First-principles data

amorphous 10:1:1 indium-gallium-zinc oxide, In atom (bonded to 5 O; to 6 O without the defect; 3.21 Å from the defect) at interstitial H (charge -1; as H on metal; nearest metals In at 1.8 Å, In at 2.8 Å, Zn at 2.9 Å, Ga at 3.2 Å and In at 3.2 Å) / r²SCAN (remark: not checked against measurements; a learned potential made the glass; usually not the lowest form at this charge; includes a lasting rearrangement of the glass; without the cell's charged background, about 0.2 eV higher per unit of positive charge; with the core hole its sign may differ) / initial-state In 1s binding-energy shift (relative to its element's mean in the defect-free film): 0.43 eV / initial-state In 1s binding-energy shift (relative to the same atom without the defect): 0.27 eV
amorphous InGaO_x (In/Ga = 1/1), In atom (bonded to 6 O; 2.74 Å from the defect) at interstitial H (charge +1; as a hydroxyl; nearest metals Ga at 2.4 Å, Ga at 2.5 Å, In at 2.6 Å, In at 2.6 Å and In at 2.7 Å) / r²SCAN (remark: not checked against measurements; a learned potential made the glass; without the cell's charged background, about 0.2 eV higher per unit of positive charge; with the core hole its sign may differ) / initial-state In 1s binding-energy shift (relative to its element's mean in the defect-free film): 0.47 eV / initial-state In 1s binding-energy shift (relative to the same atom without the defect): 0.16 eV
amorphous In-Ga-Zn oxide (In:Ga:Zn = 2:3:1), In atom (bonded to 6 O; 2.57 Å from the defect) at interstitial H (charge -1; as a hydroxyl; nearest metals Zn at 2.3 Å, Zn at 2.4 Å, In at 2.6 Å, Ga at 2.6 Å and Ga at 2.7 Å) / r²SCAN (remark: not checked against measurements; a learned potential made the glass; metals trap two of the electrons, and in HSE06 such forms are almost never as stable as charge +1; includes a lasting rearrangement of the glass; without the cell's charged background, about 0.2 eV higher per unit of positive charge; with the core hole its sign may differ) / initial-state In 1s binding-energy shift (relative to its element's mean in the defect-free film): -0.06 eV / initial-state In 1s binding-energy shift (relative to the same atom without the defect): 0.02 eV
amorphous 1:4:1 indium-gallium-zinc oxide, In atom (bonded to 5 O; 3.67 Å from the defect) at an O vacancy holding one H (charge +1; as H on metal; the missing O was bonded to 3 Ga; nearest metals Ga at 1.8 Å, Ga at 2.0 Å, Ga at 2.5 Å, Ga at 3.4 Å and In at 3.6 Å) / r²SCAN (remark: not checked against measurements; a learned potential made the glass; without the cell's charged background, about 0.2 eV higher per unit of positive charge; with the core hole its sign may differ) / initial-state In 1s binding-energy shift (relative to its element's mean in the defect-free film): 0.10 eV / initial-state In 1s binding-energy shift (relative to the same atom without the defect): 0.06 eV
amorphous 1:2:1 indium-gallium-zinc oxide, In atom (with a share of the trapped electrons; neighbours O at 2.11, 2.25, 2.40 and 2.42 Å; nearest metal Ga at 2.63 Å; 1.39 Å from the defect) at an O vacancy with one H 3.9 Å away (charge -1; as H on metal; the missing O was bonded to 1 In and 2 Ga; the metals nearest to the vacant site are In at 1.4 Å, Ga at 1.7 Å, Zn at 2.2 Å, Ga at 2.8 Å and Zn at 3.6 Å) / r²SCAN (remark: not checked against measurements; a learned potential made the glass; metals trap two of the electrons, and in HSE06 such forms are almost never as stable as charge +1; without the cell's charged background, about 0.2 eV higher per unit of positive charge; with the core hole its sign may differ) / initial-state In 1s binding-energy shift (relative to its element's mean in the defect-free film): 0.60 eV / initial-state In 1s binding-energy shift (relative to the same atom without the defect): -0.09 eV
amorphous 2:1:3 indium-gallium-zinc oxide, In atom (bonded to 5 O; to 6 O without the defect; 2.60 Å from the defect) at an O vacancy with one H 2.6 Å away (charge -1; as H on metal; the missing O was bonded to 3 In and 1 Zn; the metals nearest to the vacant site are In at 1.8 Å, Zn at 2.3 Å, In at 2.3 Å, In at 2.6 Å and Zn at 2.8 Å) / r²SCAN (remark: not checked against measurements; a learned potential made the glass; it may ionize in a larger cell; metals trap two of the electrons, and in HSE06 such forms are almost never as stable as charge +1; without the cell's charged background, about 0.2 eV higher per unit of positive charge; with the core hole its sign may differ) / initial-state In 1s binding-energy shift (relative to its element's mean in the defect-free film): 0.55 eV / initial-state In 1s binding-energy shift (relative to the same atom without the defect): 0.26 eV
amorphous In-Ga-Zn oxide (In:Ga:Zn = 5:1:6), In atom (bonded to 5 O; 4.00 Å from the defect) at an O vacancy with one H 2.5 Å away (charge -1; as H on metal; the missing O was bonded to 3 In; the metals nearest to the vacant site are In at 1.9 Å, In at 2.2 Å, In at 2.4 Å, In at 2.5 Å and Ga at 3.6 Å) / r²SCAN (remark: not checked against measurements; a learned potential made the glass; it may ionize in a larger cell; metals trap two of the electrons, and in HSE06 such forms are almost never as stable as charge +1; includes a lasting rearrangement of the glass; without the cell's charged background, about 0.2 eV higher per unit of positive charge; with the core hole its sign may differ) / initial-state In 1s binding-energy shift (relative to its element's mean in the defect-free film): 0.59 eV / initial-state In 1s binding-energy shift (relative to the same atom without the defect): 0.08 eV
amorphous InGaO_x (In/Ga = 3/1), In atom (with a share of the trapped electrons; neighbours O at 2.12, 2.15, 2.18, 2.22 and 2.61 Å; nearest metal Ga at 2.61 Å; 3.73 Å from the defect) at interstitial H (charge -1; as a hydroxyl; nearest metals Ga at 2.3 Å, In at 2.4 Å, Ga at 2.6 Å, In at 2.6 Å and In at 3.4 Å) / r²SCAN (remark: not checked against measurements; a learned potential made the glass; it may ionize in a larger cell; metals trap two of the electrons, and in HSE06 such forms are almost never as stable as charge +1; without the cell's charged background, about 0.2 eV higher per unit of positive charge; with the core hole its sign may differ) / initial-state In 1s binding-energy shift (relative to its element's mean in the defect-free film): -0.15 eV / initial-state In 1s binding-energy shift (relative to the same atom without the defect): -0.12 eV